DFT results

monoclinic ordered Ta0.5Nb1.5O5 [Pm] was studied in LDA, where its mean distance from Ta to its 5 nearest neighbours equals 1.910 Å and its mean distance from Nb to its 5 nearest neighbours equals 1.910 Å.